Simulation summary

β-Si3N4(0001) with NH2 and NH coverages of 6.0 and 6.0 nm⁻², band of the wag of NH2 bonded to Hf and Si (the 2nd highest in wavenumber of 3 such; one mode per cell) at the reacting site after the step N-H* + HfCl4 → N-HfCl3* + HCl, A_cell = 1.5 nm² | PBEsol (remark: such values missed their lab check in r2SCAN+rVV10; the product may have lower forms) | ω_harm: 881 1/cm
La/Nb co-substituted Pca2₁ ZrO2 (La on 6.25% of cation sites, Nb on 6.25% of cation sites), (001)-oriented film at +2% epitaxial strain, biaxial, one Zr28La2Nb2O64 special quasirandom structure, uniform switching in which polar layers become spacers and vice versa | r2SCAN+rVV10 (remark: not checked against measurements) | ΔE between final and initial polarization states, E_final − E_initial, with dopants kept on their original sites: -3.0 meV per formula unit | spontaneous polarization P_s (half the switched charge along c): 41.9 μC/cm²
MgO (space group Fm-3m), Sc on Mg's site next to a vacancy of O, charge 0, spin 1/2, about C2v symmetry | r2SCAN on HSE06 geometries | total magnesium spin population: 0.19 electrons | total oxygen spin population: 0.16 electrons | total scandium spin population: 0.65 electrons
Zn on Hf's site near the interface of amorphous HfO2 on amorphous InGa3Zn2O8, 2.5 Å into the amorphous HfO2 from interface 2, at a site bonded to 6 O | HSE06 (remark: one site in one model) | total spin moment in charge state +3: 1 μ_B | d_min of the Zn atom (bond to O, q = +3): 1.936 Å | atomic charge of Zn in the intrinsic atomic orbital basis, charge state +3: 1.52 e | largest local magnetic moment by Hirshfeld analysis, on O, charge state +3: 0.41 μ_B
amorphous ternary oxide containing indium and zinc in a mole ratio of 2 to 1, O atom (bonded to 2 In and 2 Zn; 3.57 Å from the defect) at interstitial H (charge +1; as a hydroxyl; nearest metals Zn at 2.4 Å, In at 2.6 Å, In at 2.8 Å, In at 2.9 Å and In at 3.0 Å) | HSE06 on r2SCAN geometries (remark: such values missed their lab check; a learned potential made the glass; the structure isn't a minimum in HSE06) | nuclear quadrupole coupling constant C_Q of ¹⁷O: 1.89 MHz
O substituting for N at the Σ7 (21-30) twin boundary in WC-type TaN, one solute per 0.90 nm² of boundary area | RPBE (remark: not checked against measurements; the cut leaves faces that lie above the crystal's plain ones) | change in Griffith work of interfacial separation per solute atom (Rice-Wang, negative if embrittling), solute kept at the site where cleavage finds it: 0.35 eV
Ni_6/m-HfO2(-111) with 2.3 terminal OH/nm² and 2.3 bridging OH/nm², lowest-energy isomer identified, without surface reaction | r2SCAN+rVV10 (remark: this method missed its lab check; rests on an intact structure that is metastable against reacting with the surface) | E_frag (3 + 3 atoms, fragments adsorbed): 1.68 eV
aqueous-phase reaction InF2(H2O)-NHIn(OH)2(H2O) + H2O2 breaking the In-N bond but not the O-O bond of H2O2 (cluster model of InN), extra explicit waters: 3, etchant: 1 M, path: new group binds to the metal first | PBE0-D3(BJ)/SMD//B3LYP-D4 (remark: this method missed its lab check; the metal has fewer neighbors than in many solids, so may react far more easily than its film; the metal may hold too few waters; ωB97M-V's barriers on metals are below measured ones; forms with a further bridge, which can be much lower, were left out) | Gibbs free energy barrier at 25 °C (largest rise from the reactants or any preceding minimum): 65.1 kJ mol⁻¹ | log10 of the reaction rate per bond in 1/s from the Eyring equation at 25 °C with 1 M etchant: 1.4
rhombohedral AlLaO3, Ta in an interstitial position | r2SCAN (remark: the spin is unsure; a lower state may be missing; this charge state isn't settled) | local magnetic moment on the Ta atom in charge state +2, within its PAW sphere: 0.55 μ_B | local magnetic moment on the Ta atom in charge state +1, within its PAW sphere: 1.05 μ_B | local magnetic moment on the Ta atom in charge state 0, within its PAW sphere: 0.52 μ_B
monoclinic O2Zr (space group #14), Te substituting for O, charge +1, spin 1/2, on the O site with 3 Zr at a mean 2.09 Å, about C1 symmetry, nucleus: O with 3 Zr at 2.11 to 2.37 Å and 1 Te at 2.40 Å, 2.4 Å from the atom with the most spin | HSE06 (remark: this charge is never the stable one) | smallest-magnitude principal value of the ¹⁷O hyperfine tensor: -33.5 MHz | ¹⁷O A-tensor eigenvalue of intermediate magnitude: -34.0 MHz | largest-magnitude principal value of the ¹⁷O hyperfine tensor: -110 MHz | core-polarisation term of the isotropic ¹⁷O HFCC: 21.7 MHz
Cu(111) (clean surface), N atom (bonded to 2 C and As; one of 2 alike) of intact adsorbed As(NMe2)3, adsorbed at an areal density of 1.14/nm² | r2SCAN ΔSCF on r2SCAN+rVV10 geometries (remark: its lab check passed, but had no case like this; the hole is probably overscreened in this small cell) | E_B(N 1s) (E_F = 0, calibrated to one experimental line): 398.94 eV
TiCpCl3 adsorbed on Al-terminated γ-TiAl(110) precovered with 6.6 H per nm², lateral cell area: 1.37 nm² | RPBE//rev-vdW-DF2 (remark: the same calculation in rev-vdW-DF2 missed its lab check on clean surfaces; the layer rearranges into a lower form than its reference; may include the slab's own magnetism; it binds differently on the clean surface) | coverage-induced change in adsorption energy from the clean surface (positive if weaker): -0.44 eV
clean In0.5Ga0.5As(110), C atom (bonded to H, N and C; one of 2 alike) of intact adsorbed pyridine, adsorbed at an areal density of 0.69/nm² | r2SCAN ΔSCF on r2SCAN+rVV10 geometries (remark: its lab check passed, but had no case like this; the alloy is an ordered stand-in; less sure, as electrons probably drifted into a level that the hole pulls down) | C 1s binding energy (referenced to the vacuum level of the adsorbate-free surface, calibrated to one measured line): 290.89 eV
layered hexagonal (held flat) AlN with Mg on 8.33% of the cation sites and Si on 8.33% of the cation sites, clamped to the wurtzite phase's (0001) plane at -3% biaxial strain, one quasi-random Al40Mg4Si4N48 cell | r2SCAN (remark: not checked against measurements) | energy referenced to the wurtzite film: 664.9 meV per formula unit
α-Al2O3, complex of Si substituting for Al and Zn substituting for Al, charge -1, spin 1/2, about C1 symmetry, nucleus: Si with 3 O at 1.68 to 1.74 Å, part of the defect and with the most spin | HSE06 (remark: this charge is never the stable one; the isotropic part lacks core polarization) | weakest principal silicon-29 hyperfine coupling: -2463 MHz | intermediate-magnitude principal value of the ²⁹Si hyperfine tensor: -2463 MHz | ²⁹Si HF tensor principal value A_ii (largest in magnitude): -2604 MHz
Si2Ti (space group #63), freestanding 2.93-nm-thick (010)-oriented thin film, atomic layers: 21, termination: Si on Ti (both surfaces), as-cut outer layer spacing: 1.99 Å | r2SCAN | Fermi-level DOS per atom: 0.332 states/(eV atom)
one Ir adatom on strained Al(111) (ε_xx = ε_yy = +3%) | transition-state theory on PBEsol (remark: not checked against measurements; the adatom is metastable, as it's lower once it enters or rearranges the surface; it's partly embedded in the top layer; the prefactor is assumed, and may be tenfold off; only a scale, as the barrier is under 3 kT) | rate per path of the adatom exchange mechanism with a surface-layer atom at 25 °C: 6e+12 s⁻¹ | rate per path of the adatom exchange mechanism with a surface-layer atom at 100 °C: 7.5e+12 s⁻¹ | rate per path of the adatom exchange mechanism with a surface-layer atom at 250 °C: 1.1e+13 s⁻¹ | rate per path of the adatom exchange mechanism with a surface-layer atom at 400 °C: 1.4e+13 s⁻¹
amorphous GeS2 network, reaction S-S + H2 → S-H + H-S of one molecule with one S-S bond, at one 2.05 Å bond picked for a low transition state and as typical, with the attacked S bonded to 1 S and 1 Ge, and the leaving S to 1 S and 1 Ge at an angle of 100° to the bond | rev-vdW-DF2 on r2SCAN+rVV10 geometries (remark: the same calculation in r2SCAN+rVV10 missed its lab check on reaction energies; a learned potential made the glass; includes a lasting rearrangement of the glass) | E(product) − E(empty glass) − E(free molecule): -0.30 eV
interstitial H in amorphous In-Mg oxide (In:Mg = 5:1), 145-atom sample no. 6, Fermi level at the conduction band minimum, against ½H2 | r2SCAN (remark: a learned potential made the glass; the activation energy is too high, to judge by measurements on In-Ga-Zn oxides) | sum of the lowest formation energy and the long-range migration barrier, charge +1: -0.22 eV
Σ9 (221)[1-10] symmetric tilt grain boundary in fcc Ag, tension ⊥ GB, T = 0 K, fixed lateral cell, 80-site bicrystal, min. width 5.8 Å, GB–GB distance 14 Å, E_cut 450 eV, ε vs. clean bicrystal length, tension > 0 | RPBE | normal stress σ_n (ε = 0%): -0.3 GPa | normal stress σ_n (ε = 3%): 2.2 GPa | normal stress σ_n (ε = 6%): 3.9 GPa | normal stress σ_n (ε = 9%): 5.2 GPa | normal stress σ_n (ε = 10.5%): 5.6 GPa | normal stress σ_n (ε = 11.25%): 5.0 GPa
TMS-functionalized SiO2(101) (α-cristobalite, 2.4 OTMS and 2.4 OH per nm²), band of the antisymmetric Si-C stretch of CH3 bonded to Si (mixed with the rock of CH3 bonded to Si; 3 modes per cell), A_cell = 1.6 nm² | PBEsol (remark: one of several forms of this termination) | d_avg of the bonds involved in the stretching mode: 1.864 Å
an extra Sb atom in amorphous Ru50Ta50, relaxed from the largest voids, mean over sites | RPBE on r2SCAN geometries (remark: not checked against measurements; a learned potential made the glass) | incorporation energy with respect to bulk Sb: 0.54 eV | E_sol at the saddle point of the easiest hop, referenced to bulk Sb: 2.04 eV
gas-phase ligand exchange MoHCp(CO)3 + SiH3N(CH3)2 → Mo(N(CH3)2)Cp(CO)3 + SiH4 | PBE0-D3(BJ)//ωB97X-D3(BJ) (remark: not checked against measurements) | reaction enthalpy ΔH_r (298 K): 123.5 kJ mol⁻¹
amorphous GaF3, reaction Ga* + 3 F* + 3 C2H6(g) → Ga vacancy + Ga(C2H5)3(g) + 3 HF(g) at a top Ga atom (originally bonded to 5 F), 1.39 nm² cell | RPBE//r2SCAN+rVV10 (remark: r2SCAN+rVV10 missed its lab check on which materials etch; one site of one small amorphous model) | ΔE_overall per atom removed: 4.85 eV